Simulation summary

According to PBEsol+U, potassium manganese trifluoride (I4/mcm) (+3% uniaxial strain along [001]) (remark: not the ground state) has a magnetic moment of 1.00 Bohr magnetons per atom. According to HSE06 hybrid DFT, In2Ni2Na (C2/m) has a volume of 19.9 Å³/atom. According to r2SCAN meta-GGA, MgPb2SbAs (Cmc2_1) has a volume of 29.6 Å³/atom. When unstrained UCoGa5 (HoCoGa5 type, P4/mmm) is measured, a = 4.236, c = 6.728 Å (diffraction). When unstrained UCoGa5 (HoGa5Co type, P4/mmm) is measured, the density is 8.88 g/cm³ (single crystal, X-ray density, X-ray diffraction). At the r2SCAN meta-GGA level, UCoGa5 (P4/mmm) (+3% uniaxial strain along [001]) shows an a-axis lattice constant of 4.170 Å, a cell parameter along the c axis of 6.827 Å, a density of 9.033 g cm⁻³, an avg. NN distance rNN of 2.598 Å, a shortest Co nearest-neighbour distance of 2.458 Å and a distance from Co to its farthest first-shell neighbor of 2.458 Å. According to r2SCAN meta-GGA, Pd4Pt2TiZr (P4/mmm) has a mean density of states in a window of roughly ±0.2 eV centred on EF of 0.319 states/eV per atom. At the r2SCAN meta-GGA level, IrRuNb2O8 (Imm2) shows an a-axis lattice constant of 6.788 Å, a b lattice parameter of 6.796 Å, a cell parameter along the c axis of 5.883 Å, a density of 7.429 g cm⁻³, an avg. NN distance rNN of 1.969 Å and a shortest Nb nearest-neighbour distance of 1.913 Å. At the PBEsol+DMFT level, Cr2S3Se (P3m1) shows a computed VBM–CBM gap of 0.22 eV. At the PBEsol+DMFT level, Ni2SiO4 (Fd-3m) (-1.5% uniaxial strain along [111], other dimensions held) shows a highest long-lived on-site d-electron moment in the paramagnetic (PM) phase of 1.875 μ_B and an instantaneous d-shell moment (maximum over sites) of 1.908 μ_B. According to PET-OMat-S (machine-learned potential), SrCaAu2Al2 (P-3m1) has a volume of 24.4 Å³/atom. According to DFT (PBEsol), MgZrPdHg (F-43m) has an enthalpy of formation of -0.50 eV atom⁻¹. According to r²SCAN+D3(BJ), C4H6 (C2/m) (-0.75% biaxial strain in the (001) plane) (remark: doubtful) has a hole conductivity effective mass (directional harmonic mean) of 1.285 m0. Experimentally, unstrained CdSiP2 (chalcopyrite, I-42d) has a hole mass of 0.7 m_e. According to WC, chalcopyrite cadmium silicon phosphide (-2.4% uniaxial strain along [110], other dimensions held) has a hole conductivity effective mass (directional harmonic mean) of 0.279 m0. At the HSE06+D3 level, monoclinic benzene (C6H6) (at 1.5 GPa) shows a lowest q = 0 optical phonon frequency ν_opt (minus sign if imaginary) of 59.55 cm^-1. According to DFT-LDA, SnBeLi2Se4 (I-4) has a hole conductivity effective mass (directional harmonic mean) of 0.465 m0. According to MVS, Au2CdPbS3Te (Cm) (remark: doubtful: the cell's symmetry or starting geometry may have kept it from a lower structure) has a mean density of states in a window of roughly ±0.2 eV centred on EF of 0.373 states/eV per atom. At the DFT (PBEsol) level, CrMgF5 (C2/c) shows an enthalpy of formation of -2.98 eV atom⁻¹.